crystal; space group; case; method; remark; result; expt.
CrB-type NiB; -; -; DFT-PBEsol; without LO-TO splitting; ω_max(Γ) 792 cm⁻¹; -
TaW₂MoAs₄; Pmm2, No. 25; -; DFT-r2SCAN; -; "electron-phonon mass enhancement parameter λ 0.328; mean free path of electrons at 300 K 6.081 nm"; -
CaMg2AsP; P3m1; 1 + 1 superlattice; PET-MAD-S 1.6 (machine-learned potential); -; Debye temperature (elastic) 447.9 K; -
BeLiVO₄; I4̄, No. 82; +2.25% biaxial strain in the (100) plane, other dimensions held; DFT-HSE06; -; theoretical VBM–CBM gap 5.2 eV; -
FeGe2; I4/mcm; -2.4% uniaxial strain along [001]; DFT-r2SCAN; -; "unit-cell edge length a 5.948 Å; length of lattice vector c 4.791 Å; ρ 7.880 g/cm3; average nearest-neighbor distance 2.498 Å; shortest Fe nearest-neighbour distance 2.395 Å; largest Fe–ligand distance in the first coordination shell 2.550 Å"; "unstrained FeGe2 (Fe2B type, I4/mcm): a = 5.899, c = 4.991 Å; unstrained FeGe2 (tetragonal, I4/mcm): density 7.7 g/cm³"
NaLaTe₂; R3̄m, No. 166; -; PET-OMat-S+D3(BJ) (machine-learned potential); -; "VRH shear modulus G 17.55 GPa; modulus of elasticity (Hill average) 44.50 GPa; elastic stiffness constant C11 63.11 GPa; elastic stiffness constant C12 18.92 GPa; elastic stiffness constant C13 22.48 GPa; elastic stiffness constant C33 39.64 GPa"; -
Cs3RbTlBr5; P1; -; DFT-r2SCAN; -; "average high-frequency dielectric constant 2.720; long-wavelength index of refraction (isotropic average) 1.649"; -
Ba₂La₄SO₇; R3m, No. 160; +1.5% biaxial strain in the (0001) plane; DFT-HSE06; without LO-TO splitting; ω_max(Γ) 457 cm⁻¹; -
K₃Na₃O₂S; Cm, No. 8; -; DFT-PBEsol; -; theoretical VBM–CBM gap 1.1 eV; -
RbMgSb; P4/nmm, No. 129; -; PET-OMat-S+D3(BJ) (machine-learned potential); -; average volume per atom 33 Å³ per atom; -
Ta₃MoSi₂; Cmmm, No. 65; -; DFT-PBEsol; -; "DOS within ~0.2 eV of EF 0.620 states/eV per atom; VRH shear modulus G 63.94 GPa; modulus of elasticity (Hill average) 174.6 GPa; Hill-averaged Poisson ratio 0.366; longitudinal sound speed in the polycrystalline material 4.943 km s⁻¹; transverse elastic wave velocity in the polycrystal 2.276 km s⁻¹"; -
VO; R-3m; -; DFT-r2SCAN; -; "unit-cell edge length a 2.644 Å; length of lattice vector c 8.629 Å; ρ 6.386 g/cm3; average nearest-neighbor distance 2.097 Å"; VO (Fm-3m): density 5.758 g/cm³